When a surface Ni atom (bonded to 5 Si, and to Zr of the adsorbate; 1.3 Å below the adsorbate-free surface's top heavy atom) beside intact adsorbed ZrCl4 on bare NiSi(010), in the setting Pnma, whose b is the shortest axis (coverage 0.89 per nm²) is calculated with PBEsol ΔSCF on r2SCAN+rVV10 geometries (remark: its lab check passed, but had no case like this; the thin slab distorts; the surface is metastable, as it has a lower form; its calibration, in a metal, may not carry over; a bond of the surface opens), the Ni 2p3/2 BE (vs. EF, one-point calibration to experiment) is 853.21 eV.

We ran RPBE ΔSCF on r2SCAN+rVV10 geometries on a surface Ni atom (bonded to 6 Al and 4 Ni, and to O of the adsorbate; 0.2 Å below the adsorbate-free surface's top heavy atom; one of 2 alike) beside reacted O2 (split into 2 × O (on Al and Ni)) on bare NiAl(110) (coverage 1.08 per nm²) (remark: its lab check passed, but had no case like this; other products may be lower) and found that its Ni 2p3/2 BE (vs. EF, one-point calibration to experiment) is 852.49 eV and its nickel 2p3/2 core-electron binding energy shift (ΔCEBE) from the same level in the substrate is -0.38 eV.